monoclinic C2As2F12N2Te4 (space group P21/c), P = 0.5 GPa by r2SCAN0 → calculated E_gap 2.96 eV